Calculated properties

Formula & Case & Functional & Remark & Binding energy E$_{b}$ of the oxygen 1s level with respect to the vacuum level of the surface without adsorbates (calibrated to one measured line) [eV] & O 1s core-level shift with respect to the substrate line [eV] \\
\hline
monoclinic HfO$_{2}$(-111) hydroxylated to 2.3 bridged and 2.3 terminal OH groups/nm² & surface O atom (bonded to 2 Hf, and to Ir of the adsorbate; 0.7 Å below the adsorbate-free surface's top heavy atom) beside the adsorbed product of the step O-H* + Ir(acac)3 → O-Ir(acac)2* + Hacac, surface coverage 0.76 nm⁻² & HSE06 ΔSCF on r2SCAN+rVV10 geometries & its lab check passed, but had no case like this; the product may have lower forms & 534.86 & -0.33 \\